Simulation summary

The (11-20) surface of RbGaPH (P3m1) (5.9 Å film) was studied in DFT-HSE06, where its IP equals 3.9 eV.
Within DFT-PBEsol, the Ba2AuN2 (010) surface (#15) (8.5 Å film) is found to have a surface formation energy of 0.5 J m-2.